| Formula | Case | Method | Remark | Desorption energy of the etch product [eV] |
|---|---|---|---|---|
| amorphous AlOF | reaction Al(OCH3)2* + F* → Al vacancy + AlF(OCH3)2(g) at a top Al atom (originally bonded to 4 F and 2 O), after surface restructuring, in a cell of 1.39 nm² | r2SCAN+rVV10 | not checked against measurements; one site of one small amorphous model | 6.34 |
| (111) face of β-PbF2 | reaction Pb(OCH3)* + F* → Pb vacancy + PbF(OCH3)(g) at a top Pb atom (originally bonded to 7 F), 1.35 nm² supercell | HSE06-D3(BJ)//r2SCAN+rVV10 | not checked against measurements; the vacancy's form may be peculiar to r2SCAN+rVV10 | 2.79 |
| amorphous HfO2 with 6.7 F per nm² | reaction HfI4* → Hf vacancy + HfI4(g) at a top Hf atom (originally bonded to 5 F and 1 O), 1.19 nm² cell | RPBE//r2SCAN+rVV10 | not checked against measurements; a state may be metastable; one patch of a glass that a learned potential made; the surface is metastable, as it has a lower form | 0.79 |
| fluorinated bixbyite In2O3(111) with 3.4 F/nm² | reaction In(acac)* + 2 F* → In vacancy + InF2(acac)(g) at a top In atom (originally bonded to 3 O and 3 F), 1.78 nm² supercell | r2SCAN+rVV10 | not checked against measurements; a state may be metastable | 6.02 |